Task: estimate the DFT (r2SCAN) result for a Si dangling bond (backed by two Si and one O) with added F near the interface of HfO2/SiO2 on Si(001) (0.5 Å into the Si from interface 4, the lower (001) face of Si against SiO2) (remark: one site in one model; the site was built around H, so may be tight; a lower structure may be missing; not checked against measurements).
Answer: E_b (positive if bound) vs. F_i at a depth of 6.5 Å in Si, at E_F = E_v(Si) 3.11 eV, binding energy E_B (reference: F interstitial 6.5 Å into the Si, E_F = (E_C + E_V)/2 in Si, positive means bound) 3.49 eV and energy gained on trapping F from an interstitial site 6.5 Å deep in the Si with E_F at the bottom of the Si conduction band 3.59 eV